Simulation summary

crystal; symmetry; case; functional; remark; result
4H-SiC; P63mc; As on Si's site next to Cl on C's site, on the hexagonal site of Si and the quasi-cubic site of C, net spin 0 μB at charge +2 and 1 μB at charge +1, in a metastable form at charge +1; r2SCAN; "other motions may carry the capture; the carrier moves to other atoms on the way, and a lower barrier may exist; such barriers missed their lab check, and real ones can be far lower"; non-radiative electron-capture barrier by Marcus theory, starting from charge state +2 0.01 eV
Bi₃SbTe₆; R3̄m; Zn interstitial, ordered alloy, under the most favorable growth conditions for the defect, Δμ_Zn = -0.85 eV relative to the elemental phase; r2SCAN+rVV10 with HSE06 band edges; "a lower state may be missing; not checked against measurements"; "formation energy E_f of the defect with charge +2 for a Fermi level at the top of the valence band 0.25 eV; formation energy E_f of the defect with charge 0 for a Fermi level at the top of the valence band 1.23 eV; formation energy for E_F in the middle of the band gap 0.95 eV"